First-principles data

r2SCAN+U run on tetragonal Pu₂BaCs₂O₇ [I4/mmm, #139] finished: heat of formation = -2.84 eV atom⁻¹
r2SCAN+rVV10 run on monoclinic MoTa₄Se₁₀ [Cm, #8] finished: heat of formation = -0.90 eV atom⁻¹